Simulation summary

At the PBEsol level, the band of the N-H stretch of weakly hydrogen-bonded NH bonded to two Si (mixed with the antisymmetric N-H stretch of NH2 bonded to Hf and Si; one mode per cell) at the reacting site after the step N-H* + Hf(NEtMe)4 → N-Hf(NEtMe)3* + HNEtMe on β-Si3N4(0001) surface terminated with 6.0 NH2 and 6.0 NH per nm² (cell covering 1.5 square nanometres) (remark: the product may have lower forms) shows a mean length of the stretching bonds of 1.024 Å. According to PBEsol, the band of the Hf-O stretch of OH bonded to Hf (mixed with the motion of the slab's own bonds; one mode per cell) at the reacting site before the step O-H* + HfBr4 → O-HfBr3* + HBr on hydroxylated monoclinic HfO2(-111) slab carrying 2.3 bridging and 2.3 terminal OH groups per square nanometer (cell covering 1.3 square nanometres) has a mean length of the stretching bonds of 2.049 Å. According to rev-vdW-DF2, the band of the Ge-Si stretch of SiH bonded to two Cl and Ge (mixed with the skeletal bend at SiH bonded to two Cl and Ge; one mode per cell) at the reacting site after the step SiH2Cl2(g) → SiHCl2* + H* (at neighbouring atoms of two dimers in one row (bare Ge and bare Ge)) on bare Si(001) slab with the (2×1) reconstruction (cell covering 2.4 square nanometres) (remark: the product may have lower forms) has a mean length of the stretching bonds of 2.375 Å. According to r2SCAN+rVV10, the band of the C-C stretch of CH bonded to two C and Hf (mixed with the C-C stretch of CH bonded to two C; bend of CH bonded to two C and Hf; the 3rd highest in wavenumber of 4 such; one mode per cell) at the reacting site after the step O-H* + Hf(MeCp)2Me(OMe) → O-Hf(MeCp)2(OMe)* + CH4 on hydroxylated α-Al2O3(0001) surface with 15.3 bridging OH groups per nm² (cell covering 1.4 square nanometres) (remark: the product may have lower forms) has a mean length of the stretching bonds of 1.446 Å, a Cartesian force constant between the bond's two atoms (along the bond) of 22.8 eV/Å² and a share of the named motion in the band of 28 %. According to rev-vdW-DF2, the band of the symmetric N-H stretch of weakly hydrogen-bonded NH2 bonded to Al (one mode per cell) at the reacting site after the step N-H* + Hf(NMe2)4 → N-Hf(NMe2)3* + HNMe2 on AlN(10-10), with one NH2 on each top Al and one H on each top N (0.9 nm² cell) (remark: the product may have lower forms) has a mean length of the stretching bonds of 1.023 Å. According to rev-vdW-DF2, the band of the antisymmetric Ga-N stretch of NH bonded to three Ga (mixed with the skeletal bend at NH bonded to three Ga; 2 modes per cell) at the reacting site after the step H2O(g) → OH* + H* (at two bonded surface atoms (bare Ga and bare N)) on clean GaN(10-10) (cell covering 1.3 square nanometres) (remark: the product may have lower forms) has a mean length of the stretching bonds of 1.951 Å. According to rev-vdW-DF2, the band of the Si-O stretch of OH bonded to Si (mixed with the motion of the slab's own bonds; the lower in wavenumber of 2 such; one mode per cell) at the reacting site after the step O-H* + Hf(NEtMe)4 → O-Hf(NEtMe)3* + HNEtMe on OH-terminated amorphous SiO2 (4.1 OH nm⁻²) (cell covering 1.5 square nanometres) (remark: one small patch, and a learned potential made the glass; the product may have lower forms) has a mean length of the stretching bonds of 1.639 Å. At the PBEsol level, the band of the antisymmetric Hf-Cl stretch of Cl bonded to Hf (one mode per cell) at the reacting site after the step O-H* + HfCl4 → O-HfCl3* + HCl on (2×1)-reconstructed Ge(100) surface with each dimer capped by one OH and one H and all OH on the same side of the row (cell covering 1.3 square nanometres) (remark: the product may have lower forms) shows a mean length of the stretching bonds of 2.404 Å. At the rev-vdW-DF2 level, the band of the Si-H stretch of SiH bonded to Ge and two Si (one mode per cell) at the reacting site after the step AsH3(g) → AsH2* + H* (at the two atoms of one dimer (bare Si and bare Si)) on clean Si0.5Ge0.5(001)-2×1 (cell covering 2.5 square nanometres) (remark: the product may have lower forms) shows a mean length of the stretching bonds of 1.505 Å. According to r2SCAN+rVV10, the band of the C-H stretch of CH bonded to three Si (12 modes per cell) on 4H-SiC(000-1) slab with one H adsorbed on every first-layer C atom (cell covering 1.0 square nanometres) has a mean length of the stretching bonds of 1.103 Å and a Cartesian force constant between the bond's two atoms (along the bond) of 28.7 eV/Å². At the PBEsol level, the band of the Hf-Cl stretch of Cl bonded to Hf (the lower in wavenumber of 2 such; 2 modes per cell) at the reacting site after the step HfCl4 → HfCl3* + Cl* on bare GaAs(110) (cell covering 1.4 square nanometres) (remark: the product may have lower forms) shows a mean length of the stretching bonds of 2.319 Å.